First-principles data

| Crystal | Case | Theory | Remark | E_slab+ads − E_slab − E_ads,free [eV] |
|---|---|---|---|---|
| HCHO/α-quartz SiO₂(0001), geminal silanol density 9.7 nm⁻² | molecular adsorption, coverage 0.70 nm⁻² | HSE06-D3//r²SCAN+rVV10 | the same calculation in r2SCAN+rVV10 missed its lab check; at best metastable, as a reacted form is lower in r2SCAN+rVV10 | -0.34 |